DFT results

compound, case, theory, remark, result
nitrogen vacancy near the Al2O3/Al0.25Ga0.75N(0001) interface, "interface 1: Al2O3 on the (0001) Ga-terminated face of Al0.25Ga0.75N, site 1.5 Å into the Al0.25Ga0.75N, 1 Al + 3 Ga bonded", HSE06 hybrid DFT, one site in one model; a metastable level; the defect moves or rebonds away from this site; not converged with the cell's size; this method missed its lab check, transition level above valence band of Al0.25Ga0.75N (+3/+2) 1.67 eV; transition level below conduction band of Al0.25Ga0.75N (+3/+2) 2.05 eV; transition level above valence band of amorphous Al2O3 (+3/+2) 1.89 eV; transition level below conduction band of amorphous Al2O3 (+3/+2) 3.55 eV; transition level above valence band of Al0.25Ga0.75N (+2/+1) 1.57 eV; transition level below conduction band of Al0.25Ga0.75N (+2/+1) 2.15 eV
H interstitial near Si3N4 on both polar faces of Al0.25Ga0.75N, "interface 2: Si3N4 on the (000-1) N-terminated face of Al0.25Ga0.75N, site 5.8 Å into the Al0.25Ga0.75N, bonded to 1 N at q = +1, to 3 Al at q = -1", TASK, "one site in one model; one charge is only metastable; the H stays a proton, with its electrons on the stack's own atoms; the same calculation in HSE06 missed its lab check", transition level above valence band of Al0.25Ga0.75N (+1/0) 4.29 eV